First-principles data

At the r²SCAN+rVV10 level, polar orthorhombic Hf$_{0.5}$Zr$_{0.5}$O$_{2}$ (space group Pca2_1) with 3.12% of the cations replaced by Ga and 3.12% by P (fully relaxed, single Hf$_{15}$Zr$_{15}$GaPO$_{64}$ SQS) shows a volume per cation site of 33.56 Å³ and a mean polar displacement of the anions from their fluorite sites of 0.243 Å.